DFT results

| Crystal | Case | Method | Remark | Imaginary frequency ν‡ with the rest of the glass network frozen [cm^-1] | r(Si_attacked–O_leaving) [Å] | Separation between the Si under attack and the incoming molecule's Br [Å] | Separation between the incoming molecule's Br and the transferred H [Å] | O(leaving)–H(transferred) distance [Å] |
|---|---|---|---|---|---|---|---|---|
| SiO2 glass of ordinary density modelled by the bond-switching method | reaction Si-O + HBr → Si-Br + H-O of one molecule with one Si-O bond, at one typical 1.61 Å bond of the attacked SiO4 unit, leaving O shared by 2 Si with a bond angle of 146°, transition-state values | r2SCAN+rVV10 | the glass is a bond-switching model; the attacked bond doesn't fully break | 66 | 1.78 | 2.71 | 1.80 | 1.07 |